Crystal	Space group	Case	Functional	Result	measured
ZnSiN2	R-3m	at 4 GPa	HSE06@PBE	theoretical direct band gap 4.388 eV	-
2H-Te₂W	P6₃/mmc, no. 194	-	CAM-B3LYP	theoretical direct band gap 3.799 eV	-
Al₃CuP₂Se₂	P4̄m2, no. 115	(001) biaxial strain, ε = +1%	M06-SX	theoretical direct band gap 2.105 eV	-
ordered In₀.₇₅Al₀.₂₅P₀.₇₅Sb₀.₂₅	Pmm2, no. 25	at the lattice parameters of In₃AlAs₃Sb	HSE06	theoretical direct band gap 0.779 eV	-
GeH₂Rb	C2, no. 5	-	r²SCAN+SOC	theoretical direct band gap 2.415 eV	-
ordered Cd₀.₂Hg₀.₄Zn₀.₄Se	I4̄m2, no. 119	(001) biaxial strain, ε = -1%	CAM-B3LYP	theoretical direct band gap 3.221 eV; strain-induced change in total energy 1.055 meV/atom; average in-plane stress (tensile positive) -0.637 GPa	-
Al₆As₅P	C222, no. 21	(001) biaxial strain, ε = -1.5%	PBEsol+D3	theoretical direct band gap 1.345 eV	-
CdSe₃Zn₂	P3m1, no. 156	P = 3 GPa	SCAN+rVV10	theoretical direct band gap 1.332 eV	-
Bi₂NaO₆Ta	R3, no. 146	-	r2SCAN	theoretical direct band gap 3.673 eV	-
HfO₆PtSr₂	C2/m, no. 12	-	r2SCAN	theoretical direct band gap 2.241 eV	-
pyrite-type O₂Sn	-	-	HISS	theoretical direct band gap 4.238 eV	O2Sn (P42/mnm): band gap = 3.6 eV (bulk)
CaCuFTe	P4/nmm, no. 129	(001) biaxial strain, ε = -1.5%	r2SCAN	theoretical direct band gap 2.230 eV	-